Calculated properties

Calculations on gaseous Ge(hmds)2 (name: bis(bis(trimethylsilyl)amido)germanium) with binary-encounter-Bethe (BEB) theory on Hartree-Fock orbitals with an ωB97M-V threshold (remark: not checked against measurements) yield a Maxwellian electron-impact ionization rate coefficient at T_e = 2 eV of 1.2e-15 m³/s, a Maxwellian electron-impact ionization rate coefficient at T_e = 3 eV of 9.7e-15 m³/s, a Maxwellian electron-impact ionization rate coefficient at T_e = 5 eV of 6.6e-14 m³/s and a Maxwellian electron-impact ionization rate coefficient at T_e = 10 eV of 3.6e-13 m³/s. Calculations on gaseous MnH(CO)3 (name: tricarbonylhydridomanganese) with binary-encounter-Bethe (BEB) theory on Hartree-Fock orbitals with an ωB97M-V threshold (remark: not checked against measurements; a ground state's spin is unsure) yield a Maxwellian electron-impact ionization rate coefficient at T_e = 2 eV of 4.4e-16 m³/s and a Maxwellian electron-impact ionization rate coefficient at T_e = 3 eV of 2.4e-15 m³/s. Calculations on gaseous Ni(allyl)2 (name: bis(allyl)nickel) with binary-encounter-Bethe (BEB) theory on G0W0 levels//ωB97X-D3(BJ) (remark: not checked against measurements) yield a Maxwellian electron-impact ionization rate coefficient at T_e = 2 eV of 1.1e-15 m³/s, a Maxwellian electron-impact ionization rate coefficient at T_e = 3 eV of 6.4e-15 m³/s, a Maxwellian electron-impact ionization rate coefficient at T_e = 5 eV of 3.4e-14 m³/s and a Maxwellian electron-impact ionization rate coefficient at T_e = 10 eV of 1.6e-13 m³/s. Calculations on gaseous BHCl2 (name: dichloroborane) with binary-encounter-Bethe (BEB) theory on G0W0 levels//ωB97X-D3(BJ) (remark: not checked against measurements) yield a Maxwellian electron-impact ionization rate coefficient at T_e = 2 eV of 1.1e-16 m³/s, a Maxwellian electron-impact ionization rate coefficient at T_e = 3 eV of 1.3e-15 m³/s, a Maxwellian electron-impact ionization rate coefficient at T_e = 5 eV of 1e-14 m³/s and a Maxwellian electron-impact ionization rate coefficient at T_e = 10 eV of 5.8e-14 m³/s. Calculations on gaseous Ir(CO) (name: carbonyliridium) with binary-encounter-Bethe (BEB) theory on G0W0 levels//ωB97X-D3(BJ) (remark: not checked against measurements) yield a Maxwellian electron-impact ionization rate coefficient at T_e = 2 eV of 6.7e-16 m³/s, a Maxwellian electron-impact ionization rate coefficient at T_e = 3 eV of 4.1e-15 m³/s, a Maxwellian electron-impact ionization rate coefficient at T_e = 5 eV of 2.1e-14 m³/s and a Maxwellian electron-impact ionization rate coefficient at T_e = 10 eV of 8.8e-14 m³/s. With binary-encounter-Bethe (BEB) theory on Hartree-Fock orbitals with an ωB97M-V threshold, we obtain for gaseous Co(CO)2(NO)(CNMe) (name: dicarbonyl(methyl isocyanide)(nitrosyl)cobalt) (remark: not checked against measurements; its ionization threshold is unsure; spin-contaminated) a Maxwellian electron-impact ionization rate coefficient at T_e = 2 eV of 5.4e-16 m³/s and a Maxwellian electron-impact ionization rate coefficient at T_e = 3 eV of 3e-15 m³/s. With binary-encounter-Bethe (BEB) theory on G0W0 levels//ωB97X-D3(BJ), we obtain for gaseous MoOBr4 (name: tetrabromooxomolybdenum) (remark: not checked against measurements) a Maxwellian electron-impact ionization rate coefficient at T_e = 2 eV of 7.4e-16 m³/s, a Maxwellian electron-impact ionization rate coefficient at T_e = 3 eV of 6.1e-15 m³/s, a Maxwellian electron-impact ionization rate coefficient at T_e = 5 eV of 3.8e-14 m³/s and a Maxwellian electron-impact ionization rate coefficient at T_e = 10 eV of 1.8e-13 m³/s. Calculations on gaseous SbCl3(NH3) (name: amminetrichloroantimony) with binary-encounter-Bethe (BEB) theory on G0W0 levels//ωB97X-D3(BJ) (remark: not checked against measurements) yield a Maxwellian electron-impact ionization rate coefficient at T_e = 2 eV of 5e-16 m³/s, a Maxwellian electron-impact ionization rate coefficient at T_e = 3 eV of 4.3e-15 m³/s, a Maxwellian electron-impact ionization rate coefficient at T_e = 5 eV of 2.8e-14 m³/s and a Maxwellian electron-impact ionization rate coefficient at T_e = 10 eV of 1.4e-13 m³/s. Calculations on gaseous GaCl2(NEtMe) (name: dichloro(ethylmethylamido)gallium) with binary-encounter-Bethe (BEB) theory on G0W0 levels//ωB97X-D3(BJ) (remark: not checked against measurements) yield a Maxwellian electron-impact ionization rate coefficient at T_e = 2 eV of 4.2e-16 m³/s, a Maxwellian electron-impact ionization rate coefficient at T_e = 3 eV of 3.7e-15 m³/s, a Maxwellian electron-impact ionization rate coefficient at T_e = 5 eV of 2.6e-14 m³/s and a Maxwellian electron-impact ionization rate coefficient at T_e = 10 eV of 1.4e-13 m³/s. With binary-encounter-Bethe (BEB) theory on G0W0 levels//ωB97X-D3(BJ), we obtain for gaseous Ni(PF3) (name: (trifluorophosphine)nickel) (remark: not checked against measurements) a Maxwellian electron-impact ionization rate coefficient at T_e = 2 eV of 6.5e-16 m³/s, a Maxwellian electron-impact ionization rate coefficient at T_e = 3 eV of 3.4e-15 m³/s, a Maxwellian electron-impact ionization rate coefficient at T_e = 5 eV of 1.6e-14 m³/s and a Maxwellian electron-impact ionization rate coefficient at T_e = 10 eV of 7.2e-14 m³/s. Calculations on gaseous IrBr4 (name: iridium tetrabromide) with binary-encounter-Bethe (BEB) theory on G0W0 levels//ωB97X-D3(BJ) (remark: not checked against measurements; a ground state's spin is unsure) yield a Maxwellian electron-impact ionization rate coefficient at T_e = 2 eV of 8.7e-16 m³/s, a Maxwellian electron-impact ionization rate coefficient at T_e = 3 eV of 6.7e-15 m³/s, a Maxwellian electron-impact ionization rate coefficient at T_e = 5 eV of 4e-14 m³/s and a Maxwellian electron-impact ionization rate coefficient at T_e = 10 eV of 1.9e-13 m³/s. Calculations on gaseous C7F8 (name: octafluorotoluene) with binary-encounter-Bethe (BEB) theory on G0W0 levels//ωB97X-D3(BJ) (remark: not checked against measurements) yield a Maxwellian electron-impact ionization rate coefficient at T_e = 2 eV of 1.6e-16 m³/s, a Maxwellian electron-impact ionization rate coefficient at T_e = 3 eV of 1.6e-15 m³/s, a Maxwellian electron-impact ionization rate coefficient at T_e = 5 eV of 1.3e-14 m³/s and a Maxwellian electron-impact ionization rate coefficient at T_e = 10 eV of 8.9e-14 m³/s.